First-principles data

We ran DD-RSH-CAM on an Arᵢ center in paratellurite (O₂Te) (remark: the guest may have taken a host atom's site; this charge state isn't settled) and found that its shortest Ar–O bond length, q = +2 is 2.64 Å.
We ran harmonic transition-state theory on RPBE//rev-vdW-DF2 on the elementary step Al(Me-amd)* → Al* + Me-amd* on the Co(0001) surface (Me-amd: N,N'-dimethylacetamidinate) and found that its log10(k_1/s⁻¹), forward step, T = 200 °C is -10.0, its log10(k_1/s⁻¹), forward step, T = 300 °C is -6.4, its log10(k_1/s⁻¹), forward step, T = 400 °C is -3.9 and its log10 of the reverse rate constant in s⁻¹ at 300 °C, per site at unit coverages is 11.0.
When a Hf atom (in a molecule with no bond to the surface; bonded to O and 11 C) of intact adsorbed Hf(MeCp)2Me(OMe) on (0001)-oriented α-Al₂O₃ with its surface hydroxylated to 15.3 bridging OH per nm² (coverage = 0.73/nm2) is calculated with PBEsol ΔSCF on r²SCAN+rVV10 geometries (remark: not checked against measurements; less sure for a transition metal in a compound), the core-level Hf 4f7/2 binding-energy shift (relative to Hf bonded to O and 11 C in gaseous Hf(MeCp)2Me(OMe)) is -0.65 eV.
We ran r²SCAN+rVV10 on a Ta atom (in C8H24N4Ta; bonded to 4 N, and to 2 Ir of the surface) of the adsorbed product of the step Ta(NMe2)5 → Ta(NMe2)4* + NMe2* on bare Ir(111) (coverage 0.98 per nm²) (remark: the product may have lower forms) and found that its min. Ta-N bond distance is 2.02 Å, its maximum bond distance r_max(Ta–N) is 2.31 Å, its closest Ta–Ir contact distance to the surface is 2.66 Å, its max. Ta-Ir bond length (adsorbate-substrate) is 2.70 Å and its vertical offset Δz from the highest non-H atom of the pre-adsorption surface is 2.4 Å.
We ran PBEsol on HSE06 geometries on the Be_C–Ge_C complex in C (Fd-3m, #227) (charge -1, spin 1/2, about C3v symmetry, nucleus: C with 4 C at 1.54 to 1.56 Å, 4.22 Å from the atom with the most spin, mean of 3 alike) and found that its isotropic ¹³C hyperfine coupling constant is 7.77 MHz, its dipolar part of the ¹³C hyperfine interaction, (A∥ − A_iso)/2 is 0.57 MHz and its spin density integrated over the atom's Voronoi cell is 0.005 electrons.
We ran HSE on an In_Mg center in MgSe₂Zn (P-4m2, #115) (ordered compound, μ_i set to the pure elements) (remark: a lower state may be missing; not checked against measurements) and found that its formation energy ΔE_f with the Fermi level at the center of the bandgap is 1.39 eV, its defect charge state q (E_F at midgap) is 1 e and its defect formation energy of the +1 charge state for E_F at the valence band edge is -0.08 eV.
When the reaction O-AlMeCl* + NH2 → O-AlCl(CH2)* + NH3 (hydrogen abstraction by a radical; following O-H* + AlMe2Cl → O-AlMeCl* + CH4; the grafted Al is bonded to one O and one OH of the surface) on α-cristobalite SiO₂(101) slab with 4.9 single Si–OH groups per square nanometer of surface (1.63 nm² supercell) is calculated with transition-state theory on r²SCAN+rVV10 (remark: not checked against measurements; a lower path may exist; depends by tenths of an eV on whether the radical is hydrogen-bonded; depends on whether the radical takes a hydrogen bond), the log10 of the barrier-crossing rate in s⁻¹ per vacant site from the gas phase at 100 °C and 1 Torr is 1.3, the log10 of the barrier-crossing rate in s⁻¹ per vacant site from the gas phase at 200 °C and 1 Torr is 1.7, the log10 of the barrier-crossing rate in s⁻¹ per vacant site from the gas phase at 300 °C and 1 Torr is 2.0, the log10 of the barrier-crossing rate in s⁻¹ per vacant site from the gas phase at 400 °C and 1 Torr is 2.2 and the log10(k/s⁻¹) from the adsorbed state at 100 °C is 7.4.
We ran PBE0-D3(BJ)/SMD//B3LYP-D4 with no outer waters on the aqueous conversion of [V(C2O4)(H2O)4]⁺ (octahedral, triplet, ligand bound by 2 carboxyl O) to [V(C2O4)(H2O)5]⁺ (capped trigonal prismatic, triplet, ligand bound by 2 carboxyl O) (balanced by liquid water; ligand, in any protonation state: oxalate) (remark: not checked against measurements) and found that its standard free energy change ΔG° at 25 °C is 21.8 kJ/mol.
We ran harmonic transition-state theory on rev-vdW-DF2 on the elementary step CH₃CHCH* + * → CH₂CHCH* + H* on NiAl(100) with Al termination (remark: this method missed its lab check on barriers) and found that its log10(k_1/s⁻¹), forward step, T = 200 °C is 4.0, its log10(k_1/s⁻¹), forward step, T = 300 °C is 5.6, its log10(k_1/s⁻¹), forward step, T = 400 °C is 6.7 and its log10 of the reverse rate constant in s⁻¹ at 300 °C, per site at unit coverages is 1.0.
When the aqueous cleavage of the Sn-O bond of Sn(CH3)(OH)2-OSn(OH)2CH3 (a cluster model of a tin-oxo resist) by oxalic acid (plus 3 explicit H2O, etchant conc. 1 M, route beginning with attachment of the incoming group to the metal) is calculated with PBE0-D3(BJ)/SMD//B3LYP-D4 (remark: this method missed its lab check; the vibrations don't confirm a saddle; includes the metal's uptake of water; the metal may hold too few waters; forms with a further bridge, which can be much lower, were left out), the ΔG‡(TS2) with respect to the separated reactants for Sn–O bond formation at 25 °C is -30.3 kJ/mol.
When a tetragonal P4mm PbZr₀.₅Ti₀.₅O₃(001) slab between two TiN(001) contacts held at the same potential (16 cation planes thick, ending in (Zr,Ti)O2 below and PbO above, ordered alloy, rock-salt TiN strained to fit the film, abrupt single-domain model, polarized toward the top interface, planes counted from the interface that the polarization points away from) is calculated with r²SCAN+rVV10 (remark: not checked against measurements; the electrode is strained by up to 5.5%), the g(E_F) for cation layer 7 is 1.2e-06 per eV per cation, the g(E_F) for cation layer 8 is 1.4e-05 per eV per cation, the g(E_F) for cation layer 9 is 6.5e-06 per eV per cation, the g(E_F) for cation layer 10 is 0.00011 per eV per cation, the g(E_F) for cation layer 11 is 0.00012 per eV per cation and the g(E_F) for cation layer 12 is 0.0013 per eV per cation.
We ran LDA on polar orthorhombic (Pca21) HfO₂ with Ca on 3.12% of the cation sites and Mo on 3.12% of the cation sites (stress-free, Hf₃₀CaMoO₆₄ SQS supercell, one configuration) (remark: not checked against measurements) and found that its a-axis lattice parameter is 5.185 Å, its b lattice parameter is 4.981 Å and its cell length c is 5.004 Å.
When the formation of Si(CH₃)₃* and H* from SiH(CH₃)₃* on the Mo(110) slab with Cp preadsorbed at a surface density of 2.3 nm⁻² (surface cell area 1.75 nm²) is calculated with r²SCAN+rVV10//rev-vdW-DF2 (remark: the same calculation in rev-vdW-DF2 missed its lab check on clean surfaces' barriers; any barrier to entering the layer is left out), the transition-state energy relative to the gas-phase reactant is -0.74 eV.
We ran r²SCAN+rVV10 on anion-doped polar o-HfO₂ with 3.12% of the anion sites occupied by N and 1.56% of the O sites vacant as charge compensation (in-plane lattice fixed to that of the (001)-oriented polar phase under -2% biaxial strain, own lowest-energy orientation, Hf₃₂O₆₁N₂ supercell) and found that its mean Bader net atomic charge on hafnium is 2.71 e, its mean Bader net atomic charge on oxygen is -1.37 e and its mean Bader net atomic charge on nitrogen is -1.74 e.
When the C_Si–Ge_Si complex in beta-N₄Si₃ (charge -1, spin 1/2, about C1 symmetry, nucleus: Si with 4 N at 1.72 to 1.75 Å, 2.75 Å from the atom with the most spin) is calculated with PBEsol on HSE06 geometries (remark: the isotropic part lacks core polarization), the ²⁹Si isotropic hf coupling (A_xx + A_yy + A_zz)/3 is -39.7 MHz and the b(²⁹Si) (A∥ = a + 2b) is -1.81 MHz.
When gaseous NiHBr (name: bromohydridonickel) is calculated with G0W0@ωB97X-D3(BJ)//ωB97X-D3(BJ) (remark: not checked against measurements), the binding energy of the occupied level numbered 13 from the HOMO, degenerate sets counted once is 15.5 eV and the binding energy of the occupied level numbered 14 from the HOMO, degenerate sets counted once is 23.4 eV.